{"formula": "Cu4Zn2SiGeS4Te4", "sg": "Amm2", "xc": "PET-MAD-S 1.6 (machine-learned potential)", "formation energy from the elements [eV per atom]": -0.4}
{"formula": "KInO₂", "sg": "P6₃/mmc, no. 194", "xc": "MACE-MPA-0+D3(BJ) (machine-learned potential)", "formation energy from the elements [eV per atom]": -1.8}
{"formula": "ordered Nb₅Mo₀.₅W₀.₅Sn₂", "sg": "I4̄2m, no. 121", "xc": "WC", "remark": "doubtful: it includes the strain energy of another functional's geometry", "formation energy from the elements [eV per atom]": -0.1}
{"formula": "MoWSb₃", "sg": "Cm, no. 8", "xc": "PET-MAD-S 1.6 (machine-learned potential)", "formation energy from the elements [eV per atom]": 0.2}
{"formula": "ScZrAl", "sg": "I4mm, no. 107", "xc": "r²SCAN", "formation energy from the elements [eV per atom]": -0.3}
{"formula": "Ba2AgSbO6", "sg": "I4/m", "xc": "PBEsol+D3(BJ)", "formation energy from the elements [eV per atom]": -2.0}
{"formula": "YAl2InN4", "sg": "P2/m", "xc": "HSE", "formation energy from the elements [eV per atom]": -0.9}
{"formula": "VNi", "sg": "P4/nmm, no. 129", "xc": "LDA", "remark": "doubtful: it includes the strain energy of another functional's geometry", "formation energy from the elements [eV per atom]": -0.2}